{"formula": "a rearranged form of bare β-Si3N4(0001), after adsorbing 2.7 H per nm²", "case": "1.50 nm² cell", "xc": "r2SCAN+rVV10", "remark": "from a provisional projection", "initial-state average ICOHP of the back bonds to Si left unbroken, for surface N that gains 1 added H neighbors [eV]": -10.50, "final-state average ICOHP of the unbroken back bonds to Si of surface N atoms having 1 added H neighbors [eV]": -8.22}
{"formula": "H-saturated Si(111) (one H bonded to each top Si atom) after 2.6 HCl per nm² have been adsorbed", "case": "surface area of 1.15 nm² per cell", "xc": "r2SCAN+rVV10", "remark": "a rebuilt layer, which a real surface needn't reach; from a provisional projection", "⟨ICOHP⟩ of intact Si–Si back bonds prior to surface modification (lifted surface Si bearing 3 added Cl) [eV]": -5.55, "⟨ICOHP⟩ of intact backbonds to Si after modification (lifted surface Si bound to 3 added Cl) [eV]": -5.63}